Calculated properties

Formula & Symmetry & Method & Remark & Atomic volume [Å^3/atom] \\
\hline
TiNb5Mo6 & Immm & DFT (PBEsol) & - & 16.1 \\
AlNbO$_4$ (aluminium niobate) & I4$_1$md & hybrid DFT (HSE06) & - & 10.2 \\
intermetallic BaAu$_3$In$_3$ & Pmmn & r2SCAN+D3(BJ)-ATM & - & 23.9 \\
Hf$_2$ZrN$_4$ (hafnium zirconium nitride) & Cmcm & DFT (PBEsol) & - & 11.7 \\
K2HfHF5 & Amm2 & DFT (PBEsol) & - & 13.2 \\
MgGaAs (magnesium gallium arsenide) & C2 & r2SCAN+rVV10 & - & 22.2 \\
SrPt4Ga2 & P42/mnm & MACE-MPA-0 (machine-learned potential) & - & 18.1 \\
MgCd$_3$S$_4$ (magnesium cadmium sulfide) & P$\bar{4}$m2 & DFT (PBEsol) & - & 24.1 \\
SnSi$_8$C & R3m & DFT (PBEsol) & - & 19.2 \\
intermetallic Cu$_4$Au$_4$In & Cm & PET-MAD-S 1.6 (machine-learned potential) & - & 15.5 \\
ZnCuO$_2$ (zinc copper oxide) & P4/mmm & vdW-DF3-opt2 & - & 9.6 \\
intermetallic Sr$_6$LiMgIn$_4$ & C2/m & hybrid DFT (HSE06) & - & 34.7 \\
HfCuGa & P-62m & r2SCAN+SOC & - & 15.8 \\
Al$_2$In$_2$BP$_5$ & Cm & GFN1-xTB (tight binding) & - & 21.1 \\
SrRh$_2$O$_6$ (strontium rhodium oxide) & P$\bar{3}$1m & DFT (PBEsol) & doubtful & 13.5 \\
cubic perovskite strontium ferrate(IV) & - & r2SCAN-L & - & 11.2 \\
intermetallic PtAuAg$_{10}$ & Cm & PET-OMAD-S (machine-learned potential) & - & 16.5 \\
NaK$_2$Cs$_3$P$_3$H$_3$ & R3 & PET-MAD-S 1.6+D3(BJ) (machine-learned potential) & - & 28.4 \\
intermetallic Hf$_5$In & P$\bar{6}$2m & MACE-MPA-0 (machine-learned potential) & - & 22.1 \\
CoSr$_3$C$_3$N$_3$ & P6$_3$/m & hybrid DFT (HSE06) & - & 17.5 \\
CoNi$_3$B$_2$ (cobalt nickel boride) & Fmm2 & DFT (PBEsol) & - & 8.4 \\
intermetallic Ca$_4$AuZn & P4/mmm & DFT (r2SCAN) & - & 29.9 \\
intermetallic Au$_3$Ag$_6$In$_2$ & C2/m & DFT (PBEsol) & - & 17.5 \\
Rh4BiP3S4 & R3 & DFT (PBEsol) & - & 15.9 \\
NbV5CoRh & Pmm2 & DFT (r2SCAN) & - & 13.5 \\
RuP & C2/m & DFT (r2SCAN) & - & 13.6 \\
intermetallic NiCu$_3$ & Pmmn & DFT (PBEsol) & - & 11.0 \\
Zn$_2$Ge$_2$Sb$_3$P & C2 & DFT (r2SCAN) & - & 26.1 \\
MgMnSTe & Pmc21 & DFT (PBEsol) & - & 26.2 \\
Al$_2$Ga$_2$InP$_3$Sb$_2$ & C2 & DFT (PBEsol) & - & 24.5 \\
Li3MgRh4Zn4 & Cm & DFT (r2SCAN) & - & 13.4 \\
intermetallic Mn$_2$Pd$_3$Au$_6$ & C2/m & PET-OMat-S (machine-learned potential) & - & 16.6 \\